When the dissociation of adsorbed IrH(PF3)4 into adsorbed Ir(PF3)4 and H on Ir(111) is calculated with r²SCAN+rVV10//rev-vdW-DF2 (remark: this method puts whole depositions too far uphill), the reaction energy for separately adsorbed reactants and products is -1.90 eV.
We ran r²SCAN+rVV10//rev-vdW-DF2 on the reaction RhO(chd)* → RhO* + chd* on Rh(211) (chd: 1,3-cyclohexadiene) (remark: this method puts whole depositions too far uphill; the slab's lower magnetic state isn't used) and found that its reaction energy for separately adsorbed reactants and products is -0.64 eV.
When cleavage of bromine from surface-bound SiBr3I, with SiBr2I and Br both staying adsorbed, on C54-TiSi2(111) terminated by silicon is calculated with optB88-vdW//rev-vdW-DF2 (remark: not checked against measurements), the reaction energy for separately adsorbed reactants and products is -1.07 eV.
We ran RPBE//rev-vdW-DF2 on the reaction Mo(Cp)* + O* → Mo* + cyclo[CH(O)CHCHCHCH]* on Mo(110) (remark: this method puts whole depositions too far uphill) and found that its reaction energy for separately adsorbed reactants and products is 1.53 eV.
We ran rev-vdW-DF2 on the reaction Zr(N(CH3)2)2* → Zr(CH3NCH2)(N(CH3)2)* + H* on Si-terminated ZrSi2(021) (axes c < a < b) (remark: this method puts whole depositions too far uphill) and found that its reaction energy for separately adsorbed reactants and products is -0.25 eV.
We ran ωB97M-V//r²SCAN+rVV10 on the reaction OH* + pyrrole → NC4H4* + H2O on amorphous Al2O3 surface with an OH density of 7.2 nm⁻² (simulation cell cross-section 1.11 nm²) (remark: not checked against measurements; one patch of a glass that a learned potential made; other bonds change too; the slab has a lower form) and found that its ΔE_rxn (separated reactants → adsorbed products) is -0.09 eV, its energy of the separated products relative to the separated reactants is 0.94 eV and its gaseous product desorption energy is 1.03 eV.
We ran optB88-vdW//rev-vdW-DF2 on the step in which adsorbed NH3 and adsorbed Cl react to give adsorbed NH2 and adsorbed HCl on Ru(0001) (remark: not checked against measurements) and found that its reaction energy for separately adsorbed reactants and products is 1.80 eV.
We ran RPBE//rev-vdW-DF2 on the reaction Al(hfac)(CH3)* → Al(CH3)* + hfac* on Al-terminated θ-CuAl2(001) (hfac: hexafluoroacetylacetonate) (remark: this method puts whole depositions too far uphill; the surface itself rearranges) and found that its reaction energy for separately adsorbed reactants and products is 0.34 eV.
We ran rev-vdW-DF2//r²SCAN+rVV10 on the reaction O-[C3H9Si]* + MoCl5 → O-MoCl4* + [C3H9Si]Cl at a full inhibitor layer of (dimethylamino)trimethylsilane (bound by SiMe3(NMe2) + H* → SiC3H9* + C2H7N; 2.7 per nm²) on amorphous WO3 with 4.1 OH per nm² (a model of tungsten's native oxide) (1.46 nm² cell) (remark: not checked against measurements; a surface atom is drawn up, over an unknown barrier; one patch of a glass that a learned potential made) and found that its ΔE_rxn (separated reactants → adsorbed products) is 0.92 eV and its energy of the separated products relative to the separated reactants is 0.97 eV.
When the reaction O-H* + MoCp2H2 → O-MoH(C5H5)2* + H2 (MoCp2H2 = bis(cyclopentadienyl)dihydridomolybdenum) on Cu2O(100) with a bridging OH density of 5.6 nm⁻², as a model of the native oxide on Cu (simulation cell cross-section 1.43 nm²) is calculated with optB88-vdW//r²SCAN+rVV10 (remark: not checked against measurements), the energy of the separated products relative to the separated reactants is -0.41 eV.
When the reaction Al(N(CH3)2)3F* → Al(N(CH3)2)3* + F* on Al-terminated Al3Ti(110) is calculated with optB88-vdW//rev-vdW-DF2 (remark: this method puts whole depositions too far uphill), the reaction energy for separately adsorbed reactants and products is 0.10 eV.
We ran rev-vdW-DF2 on the reaction Co(CO)* → Co* + CO* on Si-terminated CoSi2(111) precovered with 8.1 O per nm² (1.12 nm² cell) (remark: this method puts whole depositions too far uphill; the surface itself rearranges; the layer rearranges into a lower form than its reference; an adsorbed state may be short-lived; the layer has a lower arrangement that the search missed; the search may have missed a lower arrangement of the layer; may include a further rebuilding of the surface) and found that its reaction energy for separately adsorbed reactants and products is -0.14 eV.
When the reaction O-H* + Hf(MeCp)2Me(OMe) → O-Hf(MeCp)2Me* + MeOH (Hf(MeCp)2Me(OMe) = methoxo(methyl)bis(methylcyclopentadienyl)hafnium) on β-Si3N4(0001) surface with OH and NH densities of 6.0 and 6.0 nm⁻², respectively (simulation cell cross-section 1.50 nm²) is calculated with rev-vdW-DF2//r²SCAN+rVV10 (remark: not checked against measurements; the slab has a lower form), the ΔE_rxn (separated reactants → adsorbed products) is -0.41 eV, the energy of the separated products relative to the separated reactants is -0.34 eV, the overall reaction energy, separated reactants to separated products (annealed surface) is -0.45 eV and the gaseous product desorption energy is 0.08 eV.
We ran optB88-vdW//r²SCAN+rVV10 on the reaction O-H* + Mo(NMe2)4 → O-Mo(NMe2)3* + HNMe2 (Mo(NMe2)4 = tetrakis(dimethylamido)molybdenum) at a full inhibitor layer of (dimethylamino)trimethylsilane (bound by SiMe3(NMe2) + H* → SiC3H9* + C2H7N; 2.8 per nm²), less one molecule per cell, on amorphous SiO2 surface with an OH density of 4.1 nm⁻² (simulation cell cross-section 1.45 nm²) (remark: not checked against measurements; its electronic state is in doubt; one patch of a glass that a learned potential made; the slab has a lower form) and found that its ΔE_rxn (separated reactants → adsorbed products) is -1.21 eV.
We ran optB88-vdW//r²SCAN+rVV10 on the reaction Hf(NMe2)4 → C8H23HfN4* + H* (by C-H scission; Hf(NMe2)4 = tetrakis(dimethylamido)hafnium) at a full inhibitor layer of ethanol (bound by EtOH → C2H5O* + ½ H2; 4.2 per nm²) on bare Pt(111) surface (simulation cell cross-section 1.67 nm²) (remark: not checked against measurements; the reference layer relaxed to a lower form) and found that its ΔE_rxn (separated reactants → adsorbed products) is -1.20 eV.
We ran rev-vdW-DF2 on the step in which adsorbed CoHCl and adsorbed H react to give adsorbed CoCl and adsorbed H2 on Co(0001) (remark: this method puts whole depositions too far uphill) and found that its reaction energy for separately adsorbed reactants and products is 0.76 eV.